DFT results

Crystal  Space group  System  Functional  Remark  Energy of the lowest plasmon for the best-conducting or the mean polarisation [eV]
BaPd2Ge2  I4/mmm  -  r2SCAN, for the best-conducting or the mean polarisation  -  11.81
Li2SbTe5  P4/mmm  wavelength: 800, thickness: 10  PBEsol, for the best-conducting or the mean polarisation  -  3.55
Th2Al2B9  I4/mmm  -  r2SCAN, for the best-conducting or the mean polarisation  above a zero of ε1 at 2.34 eV that is too damped to count  17.45
SrTl2Pb  P4/mmm  wavelength: 532, thickness: 10  PBEsol, for the best-conducting or the mean polarisation  -  10.36